Computed values

We ran optB88-vdW//r²SCAN+rVV10 on the reaction C3H9OSi* + H* → C3H10OSi at a full inhibitor layer of (diethylamino)trimethylsilane (bound by SiMe3(NEt2) + H* → SiC3H9* + C4H11N; 0.7 per nm²) on methylated a-SiO2 representing SiOCH, with surface densities of 2.8 nm⁻² for Si-CH3 and 1.4 nm⁻² for OH (1.45 nm² supercell) (remark: r2SCAN+rVV10 missed its lab check on layers' densities and losses; from a constrained structure, not a true saddle; one patch of a glass that a learned potential made; the products lie above the transition state; the saddle may be that of another motion; the slab may have a lower form) and found that its E_a is 5.32 eV. When the etch step (*Si)3Si(NH2) + HCl(g) → (*Si)2SiCl(NH2) + *SiH (HCl breaking the Si-Si back bond) on H-covered Si(111) with one adatom bound to each topmost Si (1.15 nm² surface cell) is calculated with r²SCAN+rVV10 (remark: this method missed its lab check on barriers; a lower path may exist), the energy barrier from the adsorbed reactants to the transition state is 1.65 eV, the E_TS (relative to separated reactants) is 1.28 eV and the reverse barrier is 1.24 eV.